Q: What does r2SCAN meta-GGA give for tetragonal AgGaS$_2$?
A: The density is 4.66 g/cm³, the energy above competing phases is -71 meV/atom and the cohesive energy is 3.54 eV/atom.
As measured, it has a density of 4.72 g/cm³ (chalcopyrite, X-ray).

Task: estimate the r2SCAN+rVV10 result for Mg$_2$HgCdSe$_4$ (space group I$\bar{4}$2m, no. 121).
Answer: density 5.15 g/cm³, energy above competing phases 26 meV/atom and cohesive energy 3.02 eV/atom

Task: estimate the r2SCAN meta-GGA result for Zn$_5$Te$_4$Se (space group P3m1, no. 156).
Answer: density 5.55 g/cm³, energy above competing phases 23 meV/atom and cohesive energy 2.50 eV/atom

Task: estimate the r2SCAN+U result for AgFe$_2$Mo$_3$O$_{12}$ (space group P$\bar{1}$, no. 2).
Answer: density 4.52 g/cm³ and energy above competing phases 19 meV/atom

Task: estimate the r2SCAN+rVV10 result for HgCdBe$_2$S$_4$ (space group I$\bar{4}$2m, no. 121).
Answer: density 4.97 g/cm³, energy above competing phases 93 meV/atom and cohesive energy 3.55 eV/atom

Q: What does r2SCAN+rVV10 give for CuSiAsS (space group R3m, no. 160)?
A: The density is 4.38 g/cm³, the energy above competing phases is -22 meV/atom and the cohesive energy is 4.13 eV/atom.

Q: What does r2SCAN meta-GGA give for orthorhombic MgGeN2 (space group Pna21)?
A: The density is 4.42 g/cm³, the energy above competing phases is -255 meV/atom and the cohesive energy is 4.53 eV/atom.
Experimentally, it has a density of 4.41 g/cm³ (X-ray density, X-ray powder diffraction).

Task: estimate the r2SCAN+rVV10 result for MgGa$_2$H$_2$F$_6$ (space group C2/m, no. 12).
Answer: density 3.82 g/cm³, energy above competing phases 106 meV/atom and cohesive energy 3.98 eV/atom

Task: estimate the r2SCAN meta-GGA result for La2ZnSb4 (space group P-4m2).
Answer: density 6.82 g/cm³, energy above competing phases -24 meV/atom, cohesive energy 3.73 eV/atom and states at Fermi level 0.39 per eV per atom

Q: What does r2SCAN meta-GGA give for HfCo$_3$Al$_2$ (space group P$\bar{3}$m1, no. 164)?
A: The density is 8.74 g/cm³, the energy above competing phases is 40 meV/atom, the cohesive energy is 5.13 eV/atom and the states at Fermi level is 0.26 per eV per atom.

Task: estimate the r2SCAN+U result for InV$_3$O$_9$ (space group C2/c, no. 15).
Answer: density 3.14 g/cm³ and energy above competing phases 3 meV/atom

Q: What does r2SCAN meta-GGA give for HoScOs (space group P$\bar{6}$2m, no. 189)?
A: The density is 10.50 g/cm³, the energy above competing phases is 8 meV/atom and the states at Fermi level is 0.22 per eV per atom.

Task: estimate the r2SCAN+rVV10 result for Li$_3$NbS$_4$ (space group P$\bar{4}$3m, no. 215).
Answer: density 1.87 g/cm³, energy above competing phases 97 meV/atom and cohesive energy 4.25 eV/atom
In experiments on Li3NbS4 (rock salt), the density is 2.92 g/cm³ (powder, mechanochemically prepared, may contain amorphous phase, gas pycnometry).

Task: estimate the r2SCAN+U result for GaMoO$_4$ (space group I4$_1$md, no. 109).
Answer: density 5.99 g/cm³ and energy above competing phases 20 meV/atom

Q: What does r2SCAN meta-GGA give for AlNbO$_4$ (space group P2/c, no. 13)?
A: The density is 5.07 g/cm³, the energy above competing phases is 15 meV/atom and the cohesive energy is 6.64 eV/atom.

Task: estimate the r2SCAN+U result for orthorhombic FeTlO3 (space group Pnma).
Answer: density 8.94 g/cm³ and energy above competing phases 30 meV/atom

Q: What does r2SCAN+rVV10 give for La$_4$Te$_3$S (space group R$\bar{3}$m, no. 166)?
A: The density is 6.39 g/cm³, the energy above competing phases is 16 meV/atom, the cohesive energy is 5.40 eV/atom and the states at Fermi level is 0.55 per eV per atom.

Task: estimate the r2SCAN+rVV10 result for AcTaO$_4$ (space group Cmc2$_1$, no. 36).
Answer: density 9.29 g/cm³, energy above competing phases -92 meV/atom and cohesive energy 7.51 eV/atom

Task: estimate the r2SCAN+U result for Na$_4$Mn$_3$Sb$_2$O$_{10}$ (space group P$\bar{1}$, no. 2).
Answer: density 4.80 g/cm³ and energy above competing phases 43 meV/atom

Q: What does DFT (PBEsol) give for FeTiTe (space group F-43m)?
A: The density is 7.85 g/cm³ and the energy above competing phases is -45 meV/atom.

Task: estimate the r2SCAN meta-GGA result for MnNi4Al3 (space group R-3m).
Answer: density 6.50 g/cm³, energy above competing phases 8 meV/atom, cohesive energy 4.65 eV/atom and states at Fermi level 0.56 per eV per atom

Task: estimate the r2SCAN meta-GGA result for AlZr$_4$Se$_8$ (space group F$\bar{4}$3m, no. 216).
Answer: density 5.33 g/cm³, energy above competing phases 25 meV/atom, cohesive energy 5.03 eV/atom and states at Fermi level 0.38 per eV per atom

Task: estimate the r2SCAN meta-GGA result for Sc$_3$InN$_2$ (space group P6$_3$/mmc, no. 194).
Answer: density 5.08 g/cm³, energy above competing phases 6 meV/atom, cohesive energy 5.65 eV/atom and states at Fermi level 0.34 per eV per atom

Task: estimate the r2SCAN meta-GGA result for MAX-phase V$_2$GaN.
Answer: density 6.61 g/cm³, energy above competing phases 7 meV/atom, cohesive energy 5.11 eV/atom and states at Fermi level 0.68 per eV per atom

Task: estimate the HSE06 hybrid DFT result for NaLa$_5$Mg$_4$W$_4$O$_{24}$ (space group Cm, no. 8).
Answer: density 6.67 g/cm³ and energy above competing phases 14 meV/atom

Task: estimate the r2SCAN+rVV10 result for Mo$_2$SeS$_3$ (space group P3m1, no. 156).
Answer: density 5.44 g/cm³, energy above competing phases 7 meV/atom and cohesive energy 4.91 eV/atom

Q: What does r2SCAN meta-GGA give for Mg$_6$GaO$_8$ (space group Fm$\bar{3}$m, no. 225)?
A: The density is 3.87 g/cm³, the energy above competing phases is 105 meV/atom, the cohesive energy is 5.02 eV/atom and the states at Fermi level is 0.26 per eV per atom.

Task: estimate the DFT (PBEsol) result for Zr4Zn2O (space group C2/m).
Answer: density 7.12 g/cm³, energy above competing phases 29 meV/atom and states at Fermi level 0.98 per eV per atom

Q: What does r2SCAN meta-GGA give for Ti$_3$Nb$_2$Mo (space group P2$_1$/m, no. 11)?
A: The density is 6.93 g/cm³, the energy above competing phases is 23 meV/atom, the cohesive energy is 5.45 eV/atom and the states at Fermi level is 1.07 per eV per atom.

Q: What does r2SCAN meta-GGA give for Hf3Sb (space group I-4)?
A: The density is 12.28 g/cm³, the energy above competing phases is -46 meV/atom, the cohesive energy is 5.85 eV/atom and the states at Fermi level is 0.55 per eV per atom.
Measurements on it find a density of 12.37 g/cm³ (Fe3P type, X-ray density, X-ray powder diffraction).

Q: What does r2SCAN meta-GGA give for CaScTl (space group Pnma, no. 62) (without spin polarization)?
A: The density is 5.76 g/cm³ and the cohesive energy is 3.13 eV/atom.

Task: estimate the r2SCAN+U result for Sr$_2$Cu$_3$O$_5$ (space group Cmmm, no. 65).
Answer: density 5.61 g/cm³ and energy above competing phases 10 meV/atom